Within DFT (r2SCAN), tetragonal ZnRu₄Nb₃ (I4/mmm) (remark: metallic, and in good metals electrons carry most of the heat) is found to have a B/G of 2.53, a longitudinal sound velocity v_L of 6.03 km/s, a transverse speed of sound of 3.07 km/s, an average speed of sound of 3.44 km/s, a Debye temp. of 414 K and a minimal lattice thermal conductivity (k_min) of 1.1 W/m·K.

orthorhombic Ru₃VTi₄ (Pmmm) was studied in DFT (r2SCAN), where its electric field gradient V_zz at V equals -2.40 ×10²¹ V/m², its asymmetry parameter η of the V EFG tensor equals 0.23, its magnitude of the V quadrupole coupling constant equals 3.02 MHz and its highest-frequency V NQR line equals 0.643 MHz.

Within DFT (r2SCAN), Eu3Y(PO4)4 (Cm) is found to have a rate of change of the band gap with pressure of 10.4 meV/GPa, a calculated dE_g/d ln V of -1.35 eV, a logarithmic volume derivative of the magnetic moment of 0.19 and a bulk modulus (K) of 129 GPa.

tetragonal ZnMgSrBa (P4mm) was studied in DFT (r2SCAN), where its Ba 5p electron count per atom (filled states) equals 6.0, its band center ε_5p − E_F of occupied Ba states equals -14.16 eV, its Zn 3d electron count per atom (filled states) equals 10 and its band center ε_3d − E_F of occupied Zn states equals -7.19 eV.

La4GeSi3 (Cm) was studied in DFT (r2SCAN), where its La 5d electron count per atom (filled states) equals 2.2, its band center ε_5d − E_F of occupied La states equals -1.93 eV, its La 4f electron count per atom (filled states) equals 0.1, its band center ε_4f − E_F of occupied La states equals -1.54 eV, its Ge 4s electron count per atom (filled states) equals 1.3 and its band center ε_4s − E_F of occupied Ge states equals -8.45 eV.

Within DFT (r2SCAN), monoclinic Pt₅Ba₂B₄ (C2/m) is found to have an electronic density of states N(E_F) with SO coupling of 0.20 per eV per atom.

monoclinic BiInCa₂As (P2₁/m) was studied in r2SCAN+rVV10, where its average Ca Bader charge equals 1.40 e, its average In Bader charge equals -0.05 e, its average Bi Bader charge equals -0.95 e and its average As Bader charge equals -1.79 e.

tetragonal Au₂SrSi₂ (I4/mmm) was studied in DFT (r2SCAN), where its ε_2 at 0.5 eV excluding the intraband (Drude) term equals 30, its ε_2 at 0.75 eV excluding the intraband (Drude) term equals 22, its ε_2 at 1 eV excluding the intraband (Drude) term equals 24, its ε_2 at 1.25 eV excluding the intraband (Drude) term equals 26, its ε_2 at 1.5 eV excluding the intraband (Drude) term equals 14 and its ε_2 at 2 eV excluding the intraband (Drude) term equals 8.7.